Calculated properties

Q: What does GGA-PBEsol give for stannite copper manganese tin sulfide (remark: without LO-TO splitting)?
A: The highest optical phonon frequency at Γ is 330 cm^-1.

Q: What does PET-OMAD-S (machine-learned potential) give for Ag3NaBr3I in No. 123?
A: The enthalpy of formation is -0.6 eV/atom.

Q: What does DFT-LDA give for In2P2S2Te5Se in No. 1 (remark: doubtful: it includes the strain energy of another functional's geometry)?
A: The enthalpy of formation is -0.1 eV/atom.

Q: What does DFT-LDA give for CuRh2Mg3 in No. 123?
A: The atomic volume is 14 A^3/atom.